Simulation summary

Calculations on FeCo4 (space group I4/m) (compare: elements) with DFT (LDA) yield a volume V calculated within the local density approximation (LDA) of 10.35 Å^3/atom, a LDA formation energy of 0.126 eV atom⁻¹ and a maximum local magnetic moment (LDA) of 2.51 Bohr magnetons.